DFT results

With r2SCAN+rVV10, we obtain for a regular Hf-O bond near the interface of orthorhombic HfO2(100) on amorphous SiO2 (0.6 Å into the orthorhombic HfO2 from interface 1, total charge 0, reaction: Hf-O + H2O → Hf-OH + H-O) (remark: one path at one site in one model; a route with other bond changes is lower; not checked against measurements) a forward energy barrier of 1.04 eV and an E_TS − E_FS of 0.73 eV.
Calculations on Br migration by the interstitial mechanism in RuSi [Pm-3m] (on the way Br takes a site of Si and pushes that atom out) with PBEsol on rescaled r2SCAN geometries (remark: not checked against measurements; the small cell strains the interstitial, raising its energy; the small cell strains the saddle, raising its energy; the barrier differs much at the rougher settings that chose the path) yield a 3D migration energy barrier E_m without zero-point correction of 1.07 eV and a ZPE-corrected 3D migration barrier (ZPE from r2SCAN) of 1.06 eV.
Calculations on a Ga atom (bonded to 5 O; to 4 O without the defect; 2.98 Å from the defect) at interstitial H (charge -1; as H on metal; nearest metals Ga at 1.6 Å, Zn at 1.8 Å, Ga at 3.0 Å, Ga at 3.1 Å and Ga at 3.2 Å) in non-crystalline Ga-Zn oxide of metal composition Ga:Zn = 2:1 with HSE06 on r2SCAN geometries (remark: such values missed their lab check; a learned potential made the glass; usually not the lowest form at this charge; includes a lasting rearrangement of the glass) yield a ⁷¹Ga quadrupolar coupling constant C_Q of -16.6 MHz.
Calculations on amorphous Ti35Al15N50 with one Ti atom replaced by Sn (averaged over sites) with PBEsol on r2SCAN geometries (remark: not checked against measurements; a learned potential made the glass; some hops don't start from their lowest state; some hops differ from the host atom's; only 1 site gave a value; sites were chosen for an easy hop of the host's atom) yield an E_bind to an adjacent Ti vacancy (> 0 for attraction) of 0.60 eV and a ΔE_a vs Ti self-diffusion, vacancy hop (barrier difference − binding) of -0.75 eV.
With LAK with a full core hole on r2SCAN geometries, we obtain for an O atom (neighbours Ga at 1.80 Å (which has 4 O), Ga at 1.85 Å (4 O), In at 2.28 Å (5 O); 3.38 Å from the defect) at an O vacancy (charge +2; the missing O was bonded to 1 In and 2 Ga; nearest metals Ga at 2.4 Å, In at 2.5 Å, Ga at 3.4 Å, In at 3.4 Å and Ga at 3.4 Å) in amorphous InGaZnO_x (In/Ga/Zn molar ratio 2/3/1) (convolved with a 1 eV broadening function, energies calibrated on the observed peak of ZnO) (remark: such values missed their lab check; a learned potential made the glass; includes a lasting rearrangement of the glass) an O K-edge absorption onset at a cross section of 0.25 Mb of 531.96 eV, a spectral centroid E_c of the oxygen K-edge absorption in the range 528 to 548 eV of 538.59 eV, an energy position of peak 1 of 2 in the O K-edge X-ray absorption near-edge structure of 533.8 eV and an O K-edge photoabsorption peak location (no. 2 of 2) of 538.5 eV.
With r2SCAN molecular dynamics, we obtain for one impact of a neutral 25 eV Ar atom on surface-fluorinated monoclinic HfO2(-111) (F areal density 18.3 nm⁻²) (incident at 55° from the normal, on a line that passes 1.61 Å from F 1.2 Å above the top and 1.79 Å from F 0.3 Å above the top, slab at 0 K) (remark: one trajectory, not a mean) a largest depth attained by Ar along the inward normal from the uppermost host atom (negative above it) of -1.22 angstrom, a minimum projectile–F separation during the impact of 1.66 angstrom, a minimum projectile–Hf separation during the impact of 2.29 angstrom, a minimum projectile–O separation during the impact of 2.79 angstrom, an energy of the most energetic O recoil in the target of 4.04 eV and an energy of the most energetic Hf recoil in the target of 1.17 eV.
Calculations on TaBr5 adsorbed on Si-terminated TaSi2(10-12) precovered with 3.9 N(CH3)2 per nm² (1.53 nm² cell) with r2SCAN+rVV10//rev-vdW-DF2 (remark: the same calculation in rev-vdW-DF2 missed its lab check on clean surfaces; it may split as it lands; an adsorbed state may be short-lived; it binds differently on the clean surface) yield a ΔΔE_ads vs. clean surface (positive = weaker binding) of 1.44 eV.
With hybrid DFT (HSE06), we obtain for the complex formed by a zirconium dopant on an yttrium site and an yttrium monovacancy (Zr_Y–V_Y) in cubic yttrium oxide [Ia-3] (charge -1, spin 1/2, on the Y site with 6 O at a mean 2.28 Å and the Y site with 6 O at a mean 2.28 Å, about C1 symmetry, nucleus: O with 4 Y at 2.26 to 2.32 Å, 2.79 Å from the atom with the most spin) (remark: this charge is never the stable one) an atomic p spin population ρ_p (PAW sphere) of 0.037 electrons.
Calculations on a C dangling bond (backed by three Si) with added H near the interface of SiO2 on the polar faces of 4H-SiC (model 4) (0.9 Å into the 4H-SiC from interface 2, the C face, (000-1), of 4H-SiC against SiO2) with hybrid DFT (HSE06) (remark: one site in one model; a lower structure may be missing; this method missed its lab check) yield an energy change on passivation with the atomic chemical potential set by H2 molecules and the Fermi level at the center of the 4H-SiC bandgap (negative if energy is released) of -2.14 eV.
With r2SCAN with half a core hole, we obtain for an O atom (neighbours Ga at 1.84 Å (which has 3 O), Zn at 1.98 Å (4 O), Zn at 2.01 Å (4 O), Zn at 2.26 Å (5 O); 2.86 Å from the defect) at an O vacancy (charge 0; the missing O was bonded to 2 Ga and 1 Zn; nearest metals Ga at 1.4 Å, Ga at 1.6 Å, Zn at 1.7 Å, Zn at 3.3 Å and Zn at 3.4 Å) in non-crystalline Ga-Zn oxide of metal composition Ga:Zn = 1:5 (convolved with a 1 eV broadening function, energies calibrated on the observed peak of ZnO) (remark: such values missed their lab check; a learned potential made the glass) an O K-edge absorption onset at a cross section of 0.25 Mb of 531.84 eV, a spectral centroid E_c of the oxygen K-edge absorption in the range 528 to 548 eV of 538.88 eV, an energy position of peak 1 of 3 in the O K-edge X-ray absorption near-edge structure of 535.8 eV, an O K-edge photoabsorption peak location (no. 2 of 3) of 538.7 eV and an E_peak (O K-edge absorption, peak 3 of 3) of 542.6 eV.
With optB88-vdW//rev-vdW-DF2, we obtain for MoO(OH)Cl2* → MoO2Cl2* + H* on the Mo/Si-terminated (110) surface of tetragonal MoSi2 (remark: this method puts whole depositions too far uphill) a ΔE_rxn (species adsorbed separately) of -0.11 eV.
Calculations on the gas-phase abstraction Ir(acac)(cod) + CH3 → Ir(cyclo[CH2CH2CHCHCH2CHCHCH])(acac) + CH4 (acac: acetylacetonate, cod: 1,5-cyclooctadiene) with PW6B95-D3(BJ)//ωB97X-D3(BJ) (remark: the same calculation in ωB97M-V missed its lab check on transition metals' reaction enthalpies) yield an enthalpy change from reactants to products at 298 K of -66.2 kJ mol⁻¹.